When Ag2ZnSnSeTe3 in Cm, #8 is calculated with DFT-PBEsol, the mean distance from the Se site to its 4 nearest neighbours is 2.572 Å.
We ran DFT-PBEsol on Hf3Zr3RhSb2 in P-62m and found that its volume is 20.8 Å³ per atom.
We ran optPBE-vdW on bismuth selenide iodide in P21/m, #11 and found that its electron effective mass is 0.24 electron masses.
We ran vdW-DF3-opt1 on ordered Co3Al2.5Ga1.5 in Pm, #6 (Pm configuration, 42% heteroatomic pairs) and found that its density of states within about 0.4 eV of the Fermi level is 0.691 states/eV per atom.
We ran DFT-PBEsol on La5AgSe8 in I-4, #82 and found that its volume is 25.3 Å³ per atom.
We ran PET-OMAD-S (machine-learned potential) on ordered GaP0.375Sb0.625 in P3m1, #156 and found that its bulk modulus is 57 GPa.
We ran MS2 on GeSb3 in R-3m and found that its volume is 26.7 Å³ per atom.
When Hf3Pt2NiSi3 in P3m1, #156 is calculated with PET-OMat-S (machine-learned potential) (remark: without LO-TO splitting), the highest zone-center phonon is 302 cm⁻¹.